Computed values

C$_{20}$H$_{28}$N$_{4}$NiO$_{14}$ [P-1]
functional: r2SCAN+rVV10
average N Bader charge: -1.35 e
average H Bader charge: 0.42 e
average Ni Bader charge: 1.36 e
average C Bader charge: 0.50 e
average O Bader charge: -1.27 e